r²SCAN+rVV10 gives amorphous In73Sn27 oxide (remark: a learned potential made the glass) a Cahill-Pohl minimum thermal conductivity at 300 K of 0.90 W/(m K), a Cahill-Pohl minimum thermal conductivity at high temperature of 1.0 W/(m K), a longitudinal speed of sound of 5.02 km/s and a transverse speed of sound of 2.48 km/s.
r²SCAN+rVV10 gives amorphous In0.36Sn0.34Si0.3O1.82 (remark: a learned potential made the glass) an electronic dielectric constant of 3.56 and a static dielectric constant of 11.2.
r²SCAN+rVV10 gives amorphous Si–C–H (76 at.% Si, 6 at.% C and 18 at.% H, 2.363 g/cc) (remark: a learned potential made the glass; the alloy has partly unmixed; this method failed its lab check; its conductivities tend to be low) a Allen-Feldman thermal conductivity (600 K) of 0.700 W/(m K).
r²SCAN with HSE06's shift gives amorphous Zn0.65In0.35O1.175 (remark: a learned potential made the glass) a refractive index at 633 nm of 2.170.
r²SCAN gives amorphous Sn0.52Ga0.2W0.19Zn0.09O2 (remark: a learned potential made the glass) a static dielectric constant of 13.824.
r²SCAN+rVV10 gives amorphous In78Zn13Sn9 oxide (remark: a learned potential made the glass) a Cahill-Pohl minimum thermal conductivity at 300 K of 0.90 W/(m K), a Cahill-Pohl minimum thermal conductivity at high temperature of 1.0 W/(m K), a longitudinal speed of sound of 5.02 km/s and a transverse speed of sound of 2.49 km/s.
r²SCAN+rVV10 gives amorphous O0.6Ga0.4 (remark: a learned potential made the glass) a Cahill-Pohl minimum thermal conductivity at 300 K of 1.1 W/(m K), a Cahill-Pohl minimum thermal conductivity at high temperature of 1.3 W/(m K), a longitudinal speed of sound of 5.72 km/s and a transverse speed of sound of 2.97 km/s.
r²SCAN+rVV10 predicts that amorphous Hf46Si39La15 oxide (remark: a learned potential made the glass; this method failed its lab check; its conductivities tend to be low) has a Allen-Feldman thermal conductivity at 300 K of 0.598 W/(m K) and a thermal diffusivity at 300 K of 0.281 mm²/s.
r²SCAN gives amorphous Zn0.46Al0.27Hf0.15In0.12O1.345 (remark: a learned potential made the glass) a static dielectric constant of 12.698.
r²SCAN+rVV10 gives amorphous Sn63In21Ga16 oxide (remark: a learned potential made the glass) a density of 6.571 g/cm³, a Young's modulus of 126.758 GPa, a mean coordination of the cations of 5.791, a mean bond length of 2.069 Å and a formation energy of -1.792 eV/atom.
r²SCAN+rVV10 predicts that amorphous In0.55Sn0.45O1.725 (remark: a learned potential made the glass) has a harmonic heat capacity (100 K) of 0.160 J/(g K), a harmonic heat capacity (150 K) of 0.234 J/(g K), a harmonic heat capacity (200 K) of 0.291 J/(g K), a harmonic heat capacity (250 K) of 0.334 J/(g K), a harmonic heat capacity (300 K) of 0.365 J/(g K) and a harmonic heat capacity (400 K) of 0.403 J/(g K).
r²SCAN+rVV10 predicts that amorphous HfSiOxNy (Hf:Si = 73:27, O:N = 52:48) (remark: a learned potential made the glass) has a Cahill-Pohl minimum thermal conductivity at 300 K of 0.95 W/(m K), a Cahill-Pohl minimum thermal conductivity at high temperature of 1.1 W/(m K), a longitudinal speed of sound of 5.03 km/s and a transverse speed of sound of 2.62 km/s.
r²SCAN+rVV10 predicts that amorphous As20Te80 (remark: a learned potential made the glass) has a harmonic heat capacity (100 K) of 0.176 J/(g K), a harmonic heat capacity (150 K) of 0.194 J/(g K), a harmonic heat capacity (200 K) of 0.202 J/(g K), a harmonic heat capacity (250 K) of 0.206 J/(g K), a harmonic heat capacity (300 K) of 0.208 J/(g K) and a harmonic heat capacity (400 K) of 0.210 J/(g K).
r²SCAN+rVV10 gives amorphous Al0.61La0.25Ti0.14O1.57 (remark: a learned potential made the glass) a mean Born charge (Al) of 2.82 e, a mean Born charge (La) of 4.07 e, a mean Born charge (O) of -2.11 e and a mean Born charge (Ti) of 4.12 e.
HSE06 gives amorphous Al55Si45 oxynitride with 33% N (remark: a learned potential made the glass) a computed gap with tail states of 4.289 eV.
r²SCAN predicts that interstitial O in amorphous SnO2 (mean over sites) (remark: the same calculation in HSE06 failed its lab check; a learned potential made the glass) has a transition level above valence band (+1/0) of 0.58 eV, a transition level above valence band (0/-1) of 1.27 eV, a transition level above valence band (-1/-2) of 0.75 eV and a transition level above valence band (0/-2) of 1.01 eV.